DFT results

Li2AgSn (space group Fm-3m, no. 225), (110) facet, 4.5-Å-thick slab / DFT (LDA) (remark: doubtful) / density of states within about 0.2 eV of the Fermi level 0.420 states/eV per atom
TlCl (space group Fm-3m) / PBE0@PBE / computed smallest direct gap 4.033 eV; vs measured: TlCl (CsCl structure, Pm-3m): smallest direct gap = 3.41 eV (4.2 K, X6+ to X6-)
LaYO3 (space group P3m1, no. 156), (11-20) facet, 3.8-Å-thick slab / DFT-PBE / surface energy 0.88 J/m2
MgGe2Br6 (space group P-3m1, no. 164), neutral V(Br) defect (site 2 of 3), 36-site supercell / LAK / net spin moment of the cell 1 μB / largest spin moment on one atom 0.152 μB